- O_i defect in amorphous In-Zn oxide, cation ratio In:Zn = 2:1, where at net charge 0 the defect is a peroxide dumbbell, its two O ends bound to In at 2.21/2.37 Å and 2.18/2.18 Å respectively: DFT-r2SCAN (remark: a learned potential made the glass; not checked against measurements, and a related check on crystals missed; a single hole may be bound too weakly; one site in one model; includes a lasting rearrangement of the glass) correlation energy U including structural relaxation -0.70 eV
- zircon (ZrSiO₄), N dopant on an O site paired with an Y dopant on a Zr site, charge 0, spin 1, about Cs symmetry, nucleus: Y with 7 O at 2.20 to 2.38 Å and 1 N at 2.69 Å, part of the defect, 2.69 Å from the atom with the most spin: DFT-HSE06 atomic spin population (Voronoi partitioning) 0.013 electrons, atomic s spin population ρs (PAW sphere) -0.001 electrons, p-projected spin magnetization within the atom's PAW sphere 0.007 electrons, atomic d spin population ρd (PAW sphere) 0.008 electrons, f component of the site's PAW-sphere spin magnetisation 0.003 electrons
- InGaZnO₄ with an amorphous structure, O atom (bonded to 1 In, 2 Ga and 1 Zn; to 3 In and 1 Ga without the defect; 1.86 Å from the defect) at an O vacancy with one H 3.4 Å away (charge -1; as H on metal; the missing O was bonded to 3 In and 1 Ga; the metals nearest to the vacant site are Ga at 1.5 Å, Zn at 1.9 Å, Ga at 2.2 Å, Zn at 3.2 Å and Ga at 3.3 Å): DFT-r2SCAN (remark: such values missed their lab check; a learned potential made the glass; metals trap two of the electrons, and in HSE06 such forms are almost never as stable as charge +1) ¹⁷O C_Q 4.18 MHz, asymmetry parameter η of the electric field gradient tensor 0.29
- the reaction ZrBr4* + AlCl2* → AlBrCl2* + ZrBr3* on Al-terminated D023-ZrAl3(110): harmonic transition-state theory on rev-vdW-DF2 (remark: this method missed its lab check on barriers) log10 of the forward rate constant in site⁻¹ s⁻¹ at 200 °C and unit coverages 5.2, log10 of the forward rate constant in site⁻¹ s⁻¹ at 300 °C and unit coverages 6.4, log10 of the forward rate constant in site⁻¹ s⁻¹ at 400 °C and unit coverages 7.3, log₁₀(k_−1/s⁻¹), reverse step, per site with θ = 1 for each reacting adsorbate, T = 300 °C 9.9
- cleavage of CH₄* into CH₃* and H* on CoSi(100) with Co/Si termination and 6.8 preadsorbed CH₃ per nm², slab cell with a surface area of 1.17 nm²: harmonic transition-state theory on optB88-vdW//rev-vdW-DF2 (remark: the same calculation in rev-vdW-DF2 missed its lab check on clean surfaces' barriers; the layer rearranges into a higher form than its reference, and a lower one may exist) log₁₀(k_−1/s⁻¹), reverse step, per site with θ = 1 for each reacting adsorbate, T = 300 °C 11.0
- monolayer of MoS2, then modified (added Cl: 8.6 per nm²), recoil ejection of MoCl5 from the surface, kick along the outward normal to the group MoCl5 as a whole, which has 1 Mo-S bond to the surface and whose Mo lies 1.66 Å below the highest atom, 1.40 nm² cell at 0 K, one trajectory after a recoil of 1.24 eV: r2SCAN molecular dynamics z(58.47 fs) − z(0) for MoCl₅ 0.510 Å, z(139.15 fs) − z(0) for MoCl₅ 1.01 Å, z(253.81 fs) − z(0) for MoCl₅ 1.51 Å, z(385.46 fs) − z(0) for MoCl₅ 2.01 Å, z(529.84 fs) − z(0) for MoCl₅ 2.50 Å, z(665.73 fs) − z(0) for MoCl₅ 3.00 Å
- the gas-phase dissociative electron attachment e⁻ + CrCp(CO)2(NO) → CrCp(CO)2 + NO⁻: PBE0-D3(BJ)//ωB97X-D3(BJ) (remark: not checked against measurements; the double hybrid and the other functionals disagree) thermodynamic energy threshold E_thr at 0 K 2.25 eV
- clean NiSi(010) (Pnma setting, b the shortest axis), C atom (bonded to 3 H and Si; one of 3 alike) of intact adsorbed SiMe3(OH), θ = 0.89 nm⁻²: PBEsol ΔSCF on r2SCAN+rVV10 geometries (remark: not checked against measurements; the thin slab distorts; the surface is metastable, as it has a lower form; the hole is probably overscreened in this small cell) core-level C 1s binding-energy shift (relative to C bonded to 3 H and Si in gaseous SiMe3(OH), after adding the adsorbate-free surface's work function) -0.49 eV
- amorphous In-Ga oxide (In:Ga = 1:5), O atom (bonded to 1 In and 3 Ga; 3.10 Å from the defect) at an O vacancy (charge +2; the missing O was bonded to 3 Ga; nearest metals Ga at 2.0 Å, Ga at 2.0 Å, Ga at 2.3 Å, Ga at 2.8 Å and Ga at 3.0 Å): HSE06 on r2SCAN geometries (remark: such values missed their lab check; a learned potential made the glass) ¹⁷O C_Q -2.92 MHz
- Si(111), with one H on each top Si atom, one impact of a neutral 25 eV Ar atom, incident along the normal, on a line that passes 1.72 Å from H 1.5 Å above the top and 1.72 Å from Si at the top, slab at 0 K, depths below the host's highest atom, negative above it: r2SCAN molecular dynamics (remark: one trajectory, not a mean) potential energy change ΔV at 1.2 fs along the trajectory -0.01 eV, potential energy change ΔV at 7.1 fs along the trajectory 0.09 eV, potential energy change ΔV at 13 fs along the trajectory 0.49 eV, potential energy change ΔV at 19 fs along the trajectory 1.29 eV, potential energy change ΔV at 25.1 fs along the trajectory 3.25 eV, potential energy change ΔV at 31.4 fs along the trajectory 6.99 eV
- reaction Al(acac)* → Al* + acac* on Al-terminated NiAl(100), acac: acetylacetonate: harmonic transition-state theory on optB88-vdW//rev-vdW-DF2 (remark: the same calculation in rev-vdW-DF2 missed its lab check on barriers; DFT didn't follow the whole path) log₁₀ of the forward rate constant kf (s⁻¹) at 200 °C 9.5, log₁₀ of the forward rate constant kf (s⁻¹) at 300 °C 10.1, log₁₀ of the forward rate constant kf (s⁻¹) at 400 °C 10.6, log₁₀(k_−1/s⁻¹), reverse step, per site with θ = 1 for each reacting adsorbate, T = 300 °C 4.2
- gaseous SiHCl3, name: trichlorosilane (TCS): G0W0@ωB97X-D3(BJ)//ωB97X-D3(BJ) negative of the energy of occupied level 1 relative to vacuum, counted from the highest, degenerate levels grouped 12.1 eV, negative of the energy of occupied level 2 relative to vacuum, counted from the highest, degenerate levels grouped 12.4 eV, negative of the energy of occupied level 3 relative to vacuum, counted from the highest, degenerate levels grouped 13.1 eV, negative of the energy of occupied level 4 relative to vacuum, counted from the highest, degenerate levels grouped 15.0 eV, negative of the energy of occupied level 5 relative to vacuum, counted from the highest, degenerate levels grouped 15.1 eV, negative of the energy of occupied level 6 relative to vacuum, counted from the highest, degenerate levels grouped 18.4 eV